First-principles data

DFT-r2SCAN predicts that B5Bi2As2Sb (R3m, #160) (+2% biaxial strain in the (0001) plane, other dimensions held) has a mean nearest-neighbour distance of 2.191 Å, a shortest Sb nearest-neighbour distance of 2.258 Å and a maximum first-shell Sb–neighbour separation r_max of 2.284 Å. r²SCAN+D3(BJ)-ATM gives SrGaAlS4 (P4/nbm) an effective mass of electrons of 0.40 m_e. BEEF-vdW gives HfVSi2O7 (C2, #5) a maximum local spin moment of 2.644 μB. RS-DDH predicts that CaWO4 (I41/a, #88) (-1% uniaxial strain along [001]) has a calculated band gap of 6.70 eV. DFT-PBEsol predicts that Y2CF2 (P-3m1, #164) (remark: doubtful) has a relative permittivity ε_r (electronic contribution, averaged over directions) of 7.140 and an isotropically averaged refractive index n(λ → ∞) of 2.672. Measurements on unstrained ZnO (wurtzite, P63mc) find an electronic permittivity of 3.75 and a refractive index of 2.029 (300 K, one of two principal indices). Measurements on unstrained ZnO (zincite, P63mc) find a size of the birefringence of 0.016 (at 589 nm, natural crystal, 99.63% ZnO). PBEsol+D4 predicts that rock-salt ZnO (Fm-3m, #225) (-0.5% uniaxial strain along [111]) has a lowest ω_opt(Γ) (< 0 if imaginary) of 243.1 cm⁻¹, a relative permittivity ε_r (electronic contribution, averaged over directions) of 5.388, an isotropically averaged refractive index n(λ → ∞) of 2.321 and a refractive index difference n_e − n_o of -0.004. mBEEF predicts that YAu3P (I4mm, #107) (remark: doubtful: it relaxed to a cell whose proportions differ from the given one's by over 8%) has a volume of 19.1 Å3/atom. DFT-PBEsol predicts that CrNbC2 (Pmm2) has a bulk modulus K of 308 GPa. DFT-r2SCAN gives VW2N3 (Cm, #8) (on the lattice of TaW2N3) an electronic density of states near the Fermi level (within about 0.2 eV) of 0.579 states/eV per atom, an intraband plasma frequency ω_p (isotropic average) of 5.820 eV and a direction-averaged ρλ of 7.091 10⁻¹⁶ Ω m². DFT-HSE06 predicts that TaMo3Au2 (Amm2, #38) has an E_form of 0.11 eV per atom. rev-vdW-DF2 predicts that ScRuPtSn (I-4m2, #119) has a volume of 17.2 Å3/atom. rev-vdW-DF2 gives ZrTiSi (I4/mmm, #139) a volume of 17.5 Å3/atom.